compound	symmetry	functional	remark	B/G	longitudinal sound velocity v$_L$ [km/s]	shear wave velocity [km/s]	mean sound speed [km/s]	Θ$_D$ [K]	theoretical minimum κ$_L$ [W m-1 K-1]
RuNi$_2$Sr$_6$O$_{12}$	C2/m, No. 12	r2SCAN+U	metallic, and in good metals electrons carry most of the heat	1.80	6.15	3.47	3.86	486	1.3
C$_{16}$H$_{12}$I$_2$	R$\bar{3}$m, No. 166	r2SCAN+rVV10	-	1.43	3.19	1.92	2.12	283	0.78